* Zr3Ir2RhGa3 (P-62m): PET-MAD-S 1.6 (machine-learned potential) (remark: doubtful: it relaxed to a cell whose proportions differ from the given one's by over 8%) Hill-averaged shear modulus GH 71.10 GPa, polycrystalline Young's modulus (Hill) 185.8 GPa, elastic modulus C11 264.1 GPa, elastic modulus C12 108.8 GPa, elastic modulus C13 132.0 GPa, elastic modulus C33 183.6 GPa
* TaVO4 (Pmc21): HSEsol volume 12 Å3/atom